Simulation summary

With PBEsol on HSE06 geometries, we obtain for interstitial H (charge -1; at the interface; nearest its centre are H at 0.0 Å, Si at 1.5 Å and O at 2.3 Å) in a stack of SiO2/Si(001) (model 2) (remark: atoms' shifts narrowly missed their lab check; one small model of the interface) an initial-state Si 2p binding-energy shift caused by the defect (one atom 1.5 Å from the defect's centre) of -0.76 eV, an initial-state O 1s binding-energy shift caused by the defect (one atom 2.3 Å from the defect's centre, the lower in value of 2 sorts there) of -1.02 eV, an initial-state O 1s binding-energy shift caused by the defect (one atom 2.3 Å from the defect's centre, the higher in value of 2 sorts there) of -0.56 eV, an initial-state Si 2p binding-energy shift caused by the defect (one atom 2.5 Å from the defect's centre) of -0.87 eV, an initial-state O 1s binding-energy shift caused by the defect (one atom 2.7 Å from the defect's centre) of -0.30 eV and an initial-state Si 2p binding-energy shift caused by the defect (one atom 2.8 Å from the defect's centre) of -0.59 eV.